First-principles data

crystal & symmetry & case & method & remark & result \\
\hline
cubic Pd & Fm$\bar{3}$m & P in an interstitial position, in equilibrium with PH$_{3}$ and H$_{2}$ at 1 bar each, compound phases excluded & RPBE on rescaled r²SCAN geometries & not checked against measurements; run without spin, though r2SCAN would give the crystal moments; beyond the dilute limit, so only a formal value & common logarithm of the equilibrium P-to-host atom ratio in solid solution at 100 °C 15.4; common logarithm of the equilibrium P-to-host atom ratio in solid solution at 400 °C 8.7; common logarithm of the equilibrium P-to-host atom ratio in solid solution at 800 °C 5.8 \\
Ta & Im-3m & interstitial P, under 1 bar each of PH3 and H2, if no compound forms & RPBE on rescaled r²SCAN geometries & not checked against measurements; beyond the dilute limit, so only a formal value & common logarithm of the equilibrium P-to-host atom ratio in solid solution at 800 °C -0.9 \\
TiC & Fm-3m & interstitial P, P takes a site of C and pushes that atom out, under 1 bar each of PH3 and H2, if no compound forms & PBEsol on rescaled r²SCAN geometries & not checked against measurements; the lowest interstitial has a host atom off its site, which may take a high barrier to reach; in the undisturbed crystal it would dissolve less, bind to vacancies more strongly and perhaps move faster & common logarithm of the equilibrium P-to-host atom ratio in solid solution at 100 °C -47.9; common logarithm of the equilibrium P-to-host atom ratio in solid solution at 400 °C -25.9; common logarithm of the equilibrium P-to-host atom ratio in solid solution at 800 °C -15.6 \\
Al & Fm-3m & interstitial P, under 1 bar of P2, if no compound forms & r2SCAN meta-GGA & not checked against measurements & common logarithm of the equilibrium P-to-host atom ratio in solid solution at 100 °C -26.9; common logarithm of the equilibrium P-to-host atom ratio in solid solution at 400 °C -16.6; common logarithm of the equilibrium P-to-host atom ratio in solid solution at 800 °C -11.7 \\